* freestanding ZrO2 membrane with (100) faces and 6 cation layers, derived from the polar oIII polymorph (Pca2_1), polar along c, each face carrying 1 HCl per 26 Å² surface cell: HSE06 on r2SCAN+rVV10 geometries (remark: not checked against measurements; sensitive to the arrangement of H) magnitude of the vacuum-level step across the film 0.00 eV, change in ionization potential relative to the bare film (from the bulk VBM, averaged over both surfaces) 0.65 eV
* a free-standing (110) film of 8 cation layers cut from polar orthorhombic (Pca21) HfO2, polar axis c, with 3 H2O taken up on each face per 36 Å² cell: r2SCAN+rVV10 (remark: not checked against measurements; sensitive to the arrangement of H) magnitude of the vacuum-level step across the film 0.01 eV, change in ionization potential relative to the bare film (from the bulk VBM, averaged over both surfaces) -0.44 eV
* freestanding (112)-oriented tetragonal Hf0.5Zr0.5O2 (P42/nmc) thin film with a thickness of 8 cation layers, indices in the a, b, c = 3.6, 3.6, 5.2 Å setting, Hf/Zr alternating plane by plane, after adsorption of 1 HF per side per 37 Å² cell: LDA on r2SCAN+rVV10 geometries (remark: not checked against measurements; it may have no barrier to the lower form; sensitive to the arrangement of H; only metastable) magnitude of the vacuum-level step across the film 0.10 eV